Computed values

- PtLiF6 (R-3), +0.5% uniaxial deformation along [0001]: DFT (PBE) average lateral strain -0.208 %